Simulation summary

CaMnRhP<sub>2</sub> (I-4m2), (100) slab, 5.9 Å thick | HSE06 hybrid DFT (remark: doubtful) | WF: 3.9 eV
KAcCl<sub>4</sub> (Fd-3m) | r2SCAN meta-GGA | V/N: 31 A^3/atom
CoGaGe (Pnma) | MACE-MPA-0 (machine-learned potential) | heat of formation: -0.2 eV/atom
Ag<sub>4</sub>Cu (C2/m), (001) slab, 11.4 Å thick | r2SCAN meta-GGA (remark: doubtful: the k-mesh, or the interpolation on it, may be too coarse) | WF: 4.1 eV
Ni<sub>5</sub>Al<sub>3</sub> (Cmmm), point defect Fe<sub>Al</sub> (next to 4 Al and 8 Ni), on 1 of 12 sublattice sites | HISS | average DOS within approximately ±0.4 eV of the Fermi level: 0.264 states/eV per atom | spin polarisation near the Fermi level: 8.51 % | total magnetic moment per cell: 4.593 μB | maximum spin magnetic moment on a single atom: 3.391 μB
ordered AlP<sub>0.8</sub>Sb<sub>0.2</sub> (I-4) | BLYP+D3 (remark: doubtful: it includes the strain energy of another functional's geometry) | heat of formation: -0.8 eV/atom
BeSe (P4/nmm), Sb substituting for Se, 1 in 16 | r2SCAN+D3(BJ) | unit-cell parameter a: 3.619 Å | c lattice constant: 5.730 Å | average bond length at the dopant site (4 nearest neighbors): 2.492 Å | relative variation of the volume per atom: 1.829 %
SnSi<sub>3</sub>C<sub>2</sub>Ge<sub>2</sub> (P3m1), neutral point defect V<sub>Sn</sub> (site 2 of 2), supercell size: 48 atoms, reference: pure elements | HSE06 hybrid DFT (remark: doubtful: it includes the strain energy of another functional's geometry) | energy of formation: 1.3 eV
ordered SnS<sub>0.5</sub>Se<sub>1.5</sub> (Pmn2<sub>1</sub>) | sX-LDA | calculated widest band gap in the vicinity of the Fermi level: 0.947 eV | calculated highest occupied to lowest unoccupied eigenvalue gap: 0.947 eV
Hf<sub>2</sub>AlB<sub>6</sub>, film, in (10-10) orientation,, ~9 Å slab cut parallel to the {11-20} planes of the hexagonal parent structure | HSE06 hybrid DFT | calculated bandgap energy: 0.0 eV
V<sub>6</sub>Al<sub>2</sub>C (Immm), neutral point defect v<sub>Al</sub>, 36-atom supercell | r2SCAN meta-GGA | average outward displacement of the defect's nearest neighbors: -0.038 Å | maximum atomic displacement in the host lattice: 0.138 Å
A15 V<sub>3</sub>Al, point defect Sn<sub>Al</sub>, on 1 of 8 sublattice sites | HSE06 hybrid DFT | substitution energy: -0.3 eV
Ba<sub>4</sub>PBiO (I4mm), (100) slab, 10.2 Å thick | r2SCAN meta-GGA | ⟨d<sub>NN</sub>⟩: 2.871 Å | slab thickness between the outermost nuclei: 9.035 Å | smallest interatomic separation: 2.528 Å
V3W2Al (P4/mmm), neutral W-on-Al antisite, 24-atom cell, from the pure elements | vdW-DF3-opt1 (remark: doubtful: it includes the strain energy of another functional's geometry) | energy of formation: 0.5 eV
Hf<sub>3</sub>NbAl<sub>2</sub>C<sub>2</sub> (P3m1) | optB88-vdW | average DOS within approximately ±0.2 eV of the Fermi level: 0.330 states/eV per atom
KSr<sub>2</sub>RuO<sub>5</sub> (Immm), (010) slab, 6.1 Å thick | GGA-PBEsol (remark: not the ground state) | magnetic moment per atom: 0.3 μB/atom
Zr<sub>2</sub>TaGe<sub>6</sub> (C222), (001) slab, 6.9 Å thick | r2SCAN+rVV10 | surface energy σ: 1.8 J m-2
Ga<sub>4</sub>NPAs<sub>2</sub> (Pmm2), point defect C<sub>N</sub>, on 1 of 4 sublattice sites | HSE06 hybrid DFT | average DOS within approximately ±0.4 eV of the Fermi level: 0.159 states/eV per atom
CuBC<sub>4</sub>N<sub>4</sub> (copper(I) tetracyanoborate) (P-43m), point defect Hg<sub>Cu</sub>, on 1 of 4 sublattice sites | r2SCAN+D4 | total magnetic moment per cell: 1 μB | maximum spin magnetic moment on a single atom: 0.471 μB
Fe<sub>5</sub>Pt<sub>4</sub>Pd (P4/mmm), (110) slab, 3.8 Å thick | HSE06 hybrid DFT (remark: doubtful: the cells may be in different spin or electronic states, so their differences needn't come from the stated change) | average DOS within approximately ±0.2 eV of the Fermi level: 0.315 states/eV per atom | spin polarisation near the Fermi level: -36.60 % | maximum spin magnetic moment on a single atom: 3.603 μB
Y<sub>3</sub>Cu<sub>7</sub>Zn<sub>2</sub> (C2/m), point defect Ta<sub>Y</sub> (16-fold site), on 1 of 9 sublattice sites | GGA-PBEsol | substitution energy: 1.7 eV
BaNi3Zn2 (P6/mmm) | r2SCAN+rVV10 | average DOS within approximately ±0.4 eV of the Fermi level: 0.476 states/eV per atom
TiPd (P4/mmm) | HSE06 hybrid DFT (remark: doubtful: it includes the strain energy of another functional's geometry) | heat of formation: -0.6 eV/atom
Rb<sub>2</sub>PdHg<sub>2</sub>Cl<sub>8</sub> (C2/m), neutral point defect Hg<sub>Rb</sub>, supercell size: 26 atoms, reference: pure elements | optB88-vdW | energy of formation: 4.5 eV
Ti7Cr6 (R-3m), (10-11) surface, 12.3 Å film | r2SCAN meta-GGA | average DOS within approximately ±0.2 eV of the Fermi level: 1.101 states/eV per atom
Cr3GaHfSe8 (R3m) | r2SCAN+rVV10 | maximum spin magnetic moment on a single atom: 2.995 μB
Fe2Co5Ge (Pbam), (100) surface, 7.3 Å film | r2SCAN meta-GGA | average DOS within approximately ±0.2 eV of the Fermi level: 0.545 states/eV per atom | spin polarisation near the Fermi level: -30.92 % | maximum spin magnetic moment on a single atom: 3.235 μB
AuCu7Sn8 (P2/m), neutral Cu vacancy (site 2 of 5), 32-atom cell, from the pure elements | HSE06 hybrid DFT (remark: doubtful: it includes the strain energy of another functional's geometry) | energy of formation: 0.5 eV
monoclinic dicopper tin trisulfide | PBE0 (remark: doubtful) | calculated widest band gap in the vicinity of the Fermi level: 1.365 eV | calculated highest occupied to lowest unoccupied eigenvalue gap: 1.365 eV
YScAs (P4/nmm), (100) slab, 8.1 Å thick | MS-PBEl (remark: doubtful: it includes the strain energy of another functional's geometry) | surface energy σ: 1.1 J m-2
ordered GaTe<sub>0.5</sub>Se<sub>0.5</sub> (Pnma), 2D sheet, 2 layers thick | HISS+SOC | CBM depth below vacuum: 3.7 eV
LiUN<sub>2</sub> (I4<sub>1</sub>/amd) | HSE06 hybrid DFT (remark: doubtful) | calculated bandgap energy: 1.9 eV